Simulation summary

PBEsol run on HfSnS₄ (P2₁/m, No. 11), in the HfTiS₄ lattice finished: ⟨d_NN⟩ = 2.521 Å, mean distance between the tin site and the 7 closest atoms = 2.608 Å
PBE run on NiPt (R-3m, No. 166), sheared by +4.5% between the [0001] and [11-20] axes finished: ⟨d_NN⟩ = 2.592 Å, shortest center-to-vertex distance in the Ni coordination polyhedron = 2.592 Å, longest Ni bond length in the first coordination shell = 2.715 Å